{"compound": "isolated F⁰–Cu⁰ atom pair", "system": "lowest electronic state found, spin-unrestricted", "method": "scalar-relativistic r²SCAN", "mean-square total spin ⟨S²⟩ at a distance of 1 Å": 0.00, "mean-square total spin ⟨S²⟩ at a distance of 1.1 Å": 0.00, "mean-square total spin ⟨S²⟩ at a distance of 1.2 Å": 0.00, "mean-square total spin ⟨S²⟩ at a distance of 1.3 Å": 0.00, "mean-square total spin ⟨S²⟩ at a distance of 1.4 Å": 0.00, "mean-square total spin ⟨S²⟩ at a distance of 1.5 Å": 0.00}
{"compound": "amorphous InGaZnO4 of low density (5.53 g/cm³)", "system": "Zn atom (bonded to 4 O at 1.95 to 1.99 Å), defect-free, quenched sample 8", "method": "LAK on r²SCAN geometries", "remark": "such values missed their lab check; a learned potential made the glass", "⁶⁷Zn quadrupolar coupling constant C_Q [MHz]": -14.2}
{"compound": "wurtzite GaN with Zn on 8.33% of the cation sites and Nb on 4.17% of the cation sites", "system": "stress-free, one quasi-random Ga42Zn4Nb2N48 cell", "method": "r²SCAN+rVV10", "unit-cell volume per cation site [Å^3]": 22.95, "axial ratio c/a": 1.625, "u_avg (wurtzite internal parameter)": 0.3771}
{"compound": "tetragonal (P42/nmc) HfO2 doped with 18.8 at.% Ce (cation basis)", "system": "stress-free, one quasi-random Hf26Ce6O64 cell", "method": "r²SCAN+rVV10", "remark": "the tetragonal cell is distorted, and is tetragonal only on average", "effective coordination number around Ce": 7.6, "average first-shell bond length of Ce [Å]": 2.311, "effective coordination number around Hf": 6.6, "average first-shell bond length of Hf [Å]": 2.135, "effective coordination number around O": 3.4, "average first-shell bond length of O [Å]": 2.161}
{"compound": "gaseous AsF3", "system": "name: arsenic trifluoride", "method": "ωB97M-V//ωB97X-D3(BJ)", "weight of As-centered 4p orbitals in the relaxed anion's excess-electron orbital [%]": 79, "weight of F-centered 2p orbitals in the relaxed anion's excess-electron orbital [%]": 18, "root-mean-square (RMS) radius of the orbital occupied by the extra electron in the geometry-optimized anion [Å]": 1.6}
{"compound": "the gas-phase dissociative electron attachment e⁻ + SnH(OMe)3 → Sn(OMe)3 + H⁻", "method": "r²SCAN-D4//ωB97X-D3(BJ)", "remark": "not checked against measurements", "thermochemical threshold at 0 K [eV]": 2.06}
{"compound": "RhF6/HCOOH process for Rh, RhF6(g) + 3 HCOOH(g) → Rh(s) + 3 CO2(g) + 6 HF(g)", "method": "ωB97M-V with measured sublimation enthalpies", "remark": "this method missed its lab check", "ΔH_r at 298 K [eV]": -10.77}
{"compound": "the gas-phase dissociation YI⁻ → Y + I⁻", "method": "ωB97M-V//ωB97X-D3(BJ)", "remark": "not checked against measurements; an atom's spin-orbit lowering may be too small", "dissociation energy (T = 0 K) [eV]": 1.39}
{"compound": "a shorted capacitor of polar (Pca21) ZrO2 (001) between NiAl(110) electrodes", "system": "8 cation planes thick, CsCl-type NiAl strained to fit the film, abrupt single-domain model, polarization counted from cubic fluorite, at the interface that the polarization points away from", "method": "r²SCAN+rVV10", "remark": "not checked against measurements; the electrode is strained by up to 7.8%; an electrode reconstructed", "number of contacts from film Zr to electrode Ni, normalized by interface area [per nm²]": 1.3, "shortest Zr(film)–Ni(electrode) distance [Å]": 3.34, "avg. contact length, film Zr to electrode Ni [Å]": 3.34}
{"compound": "bare monoclinic HfO2(-111)", "system": "reaction ZrCl4 → ZrCl3* + Cl* (dissociative adsorption), 1.31 nm² cell", "method": "RPBE//r²SCAN+rVV10", "remark": "r2SCAN+rVV10 missed its lab check on barriers", "ΔE‡ (from the adsorbed state) [eV]": 0.50, "TS energy vs. separated reactants [eV]": -0.55, "ΔE‡_rev [eV]": 0.19}
{"compound": "dehydrated amorphous SiO2 surface exposing strained silicon atoms and bearing 1.4 free OH groups per square nanometer", "system": "Hf atom (in C6H16HfN2; bonded to 2 N, and to 3 O of the surface) of reacted Hf(NEtMe)4 (split into C6H16HfN2 (on O and Si) and 2 × C3H8N (on Si)), coverage 0.69 per nm²", "method": "r²SCAN on r²SCAN+rVV10 geometries", "remark": "one small patch, and a learned potential made the glass; the surface is metastable, as it has a lower form; other products may be lower", "atoms-in-molecules (AIM) charge on Hf in the ground state [e]": 2.51, "final-state Bader charge of Hf, including the core-hole charge [e]": 2.60, "core-hole-induced increase in the adsorbate's Bader electron count (overestimates CT)": 0.44}
{"compound": "cyclo[CCH2CH2CH(O)CHCH2CH2CH]_ads → cyclo[CCH(O)CH2CH2CCHCH2CH2]_ads + H_ads at the ruthenium (0001) surface", "method": "harmonic transition-state theory on rev-vdW-DF2", "remark": "this method missed its lab check on barriers", "lg(k_fwd/s⁻¹) at 200 °C": 11.4, "lg(k_fwd/s⁻¹) at 300 °C": 11.8, "lg(k_fwd/s⁻¹) at 400 °C": 12.0, "300 °C reverse rate constant per site at unit coverages, log10(k/s⁻¹)": 8.8}
{"compound": "wurtzite gallium nitride", "space_group": "P63mc, #186", "system": "nearest-neighbor B_Ga–V_Ga pair, net spin 3 μB at charge 0 and 2 μB at charge -1, in a metastable form at charge -1", "method": "DFT-r2SCAN", "remark": "the spin is unsure; this method missed its lab check", "E(0/−) - E_VBM [eV]": 1.00, "E_CBM - E(0/−) [eV]": 1.36}
{"compound": "one Au adatom on free-standing monolayer h-BN with a Stone-Wales defect", "system": "at its deepest site", "method": "r²SCAN+rVV10", "remark": "the atom heals the defect", "atom height above the monolayer mid-plane [Å]": 2.42, "Q_B(Au) [e]": -0.11, "Hirshfeld moment on Au [μB]": 0.81, "total magnetic moment [μB]": 1, "r_min(Au–N) [Å]": 2.39}
{"compound": "hexagonal boron nitride", "system": "nearest-neighbor V_B–H_i pair, at the measured lattice, charge -1, spin 1/2, about C2v symmetry, nucleus: B with 3 N at 1.39 to 1.47 Å, 1.39 Å from the atom with the most spin, mean of 2 alike", "method": "DFT-HSE06", "remark": "in a test radical the isotropic part was over 25% off the all-electron value", "principal ¹¹B hyperfine coupling constant of smallest magnitude [MHz]": -2.76, "intermediate-magnitude principal value of the ¹¹B hyperfine tensor [MHz]": -10.6, "largest-magnitude principal value of A(¹¹B) [MHz]": -14.3, "core-polarization contribution to the ¹¹B isotropic hyperfine coupling constant [MHz]": 1.65}
{"compound": "gaseous HfCp(NMe2)2⁻", "system": "singlet, anion of: (cyclopentadienyl)bis(dimethylamido)hafnium", "method": "PBE0-D3(BJ)//ωB97X-D3(BJ)", "remark": "more diffuse functions might bind the anion more; the ion is at best metastable", "singlet–triplet splitting ΔE_ST (triplet minus singlet, no ZPE) [eV]": 0.28}